{"compound": "non-crystalline InGaZnO4", "system": "In atom (bonded to 5 O; 3.92 Å from the defect) at interstitial H (charge -1; as H on metal; nearest metals Zn at 1.6 Å, Zn at 1.8 Å, Ga at 2.6 Å, Zn at 2.7 Å and In at 3.2 Å)", "method": "LAK on r2SCAN geometries", "remark": "such values missed their lab check, which had only other elements; a learned potential made the glass; usually not the lowest form at this charge; the sign means little, as η is near 1", "¹¹⁵In quadrupolar coupling constant C_Q [MHz]": 154}